DFT results

Compound  Theory  Remark  Shortest Ge-Ge distance [Å]
Σ99 (771)[1-10] symmetric tilt grain boundary in diamond-cubic Ge  r2SCAN meta-GGA  a lower structure may exist; may depend on the cell's size  2.38